Q: What does r2SCAN give for lithium niobite (LiNbO2)?
A: The avg. screening shift (O 1s) is 1.10 eV.